According to r2SCAN+rVV10, Ga2AlAs3 in I-4m2 has a formation energy per atom of -0.49 eV atom⁻¹.

At the r2SCAN+rVV10 level, La2SnAs in Cmcm shows a formation energy per atom of -1.37 eV atom⁻¹.

According to r2SCAN, LaIrGeO in P4/nmm has a formation energy per atom of -2.00 eV atom⁻¹.

At the r2SCAN level, Y5UN6 in C2/m shows a formation energy per atom of -1.91 eV atom⁻¹.

According to r2SCAN, La16ReO16Se3S8 in Cm has a formation energy per atom of -3.02 eV atom⁻¹.

At the r2SCAN+rVV10 level, La4Rh2Br3 in P-3m1 shows a formation energy per atom of -1.43 eV atom⁻¹.

At the r2SCAN+rVV10 level, Ag32Sn7WSe32 in Cm shows a formation energy per atom of -0.18 eV atom⁻¹.

At the r2SCAN level, Sr7In3N2 in Cmmm shows a formation energy per atom of -0.63 eV atom⁻¹.

At the r2SCAN level, orthorhombic TaNi3 shows a formation energy per atom of -0.34 eV atom⁻¹.

According to r2SCAN+rVV10, AgHg2GaSe4 in I-42m has a formation energy per atom of -0.37 eV atom⁻¹.

At the HSE06 level, Pb5Zr2Ti3O15 in Amm2 shows a formation energy per atom of -2.42 eV atom⁻¹.

At the MS2 level, SrPd2Zn3 in P6/mmm shows a formation energy per atom of -0.50 eV atom⁻¹.